Compound, System, Theory, Remark, Log10 of the rate constant of molecular desorption in s⁻¹ (150 °C)
"SiOCH, modeled as methylated amorphous SiO2 with 2.8 Si-CH3 and 1.4 OH per nm²", "tricarbonyl(trimethylenemethane)ruthenium adsorbed on a full inhibitor layer of acetic acid (bound by AcOH + OH* → C2H3O2* + H2O; 0.7 per nm²), slab cell with a surface area of 1.45 nm²", transition-state theory on r²SCAN+rVV10, not checked against measurements; one patch of a glass that a learned potential made; the slab may have a lower form; with estimated vibrations, 12.7